First-principles data

| Formula | Case | Functional | Remark | Transition-state energy relative to the neutral passivated site and a hole at the Si valence-band maximum [eV] | Relative energy of the final state, referenced to the neutral passivated site and a Si VBM hole [eV] |
|---|---|---|---|---|---|
| a Si dangling bond (backed by two Si and one O) near the interface of HfO2 on Si(001) | 0.4 Å into the Si from interface 1, the upper (001) face of Si against HfO2, total charge +1, reaction: Si-H → bare Si + H in a nearby bond | r²SCAN | one path at one site in one model; the same calculation in HSE06 missed its lab check | 2.63 | 1.78 |